GFN1-xTB (tight binding) run on willemite-II Si₃N₄ (I-43d), under biaxial strain of -2.4% in the (111) plane finished: average electron effective mass = 0.76 m_0; vs observed: Si3N4 (amorphous): electron mass 0.5 m_e (film, approximate value)
PET-MAD-S 1.6 (machine-learned potential) run on ordered Mg₀.₅Zn₀.₅O (Pmn2₁), -2.4% uniaxial deformation along [001] finished: frequency of the lowest Γ-point optical mode (negative values denote imaginary frequencies) = 76.84 cm-1
PBE run on AgRu₂Ta (Fm-3m) finished: E_f = 0.13 eV per atom
HSE06 run on VCrI6, sheet (remark: doubtful: the run may have ended in a false, metastable or unconverged electronic or spin state) finished: electron work function = 5.91 eV
PBE run on Ga₂Cu (Amm2), P = 1.5 GPa finished: computed VBM–CBM gap = 0.00 eV
PBE run on 4H-SiC (P63mc), -1.2% biaxial strain in the (0001) plane finished: lattice parameter a = 3.057 angstrom, unit cell dimension c = 10.15 angstrom, density = 3.242 g cm⁻³, mean NN distance = 1.877 angstrom, shortest Si–neighbor distance in the first coordination shell = 1.876 angstrom, longest Si bond length in the first coordination shell = 1.901 angstrom; vs observed: unstrained SiC (4H, P63mc): a = 3.08 Å (may contain about 1 at% Al, X-ray diffraction); unstrained SiC (mixed 4H and 6H, P63mc): density 3.21 g/cm³ (ceramic, sintered with 1.5 wt% C added, about 0.6 wt% O in powder)
HSE06@PBE run on Hf2ZrS4Se2, sheet, +0.8% uniaxial strain along a shortest lattice vector finished: ionization energy = 6.57 eV
PBEsol run on HfZr₂CN₂ (P3m1) finished: average DOS within approximately ±0.2 eV of the Fermi level = 0.293 states/eV per atom